Calculations on the H interstitial complexed with an In-for-Hf substitution in monoclinic HfO2 in P2_1/c (charge +1, spin 1/2, about C1 symmetry, nucleus: Hf with 7 O at 2.05 to 2.27 Å, 2.11 Å from the atom with the most spin) with HSE06 yield a net spin on the atom (in its Voronoi cell) of -0.007 electrons, a net p spin on the atom (in its PAW sphere) of -0.001 electrons and a net d spin on the atom (in its PAW sphere) of -0.008 electrons.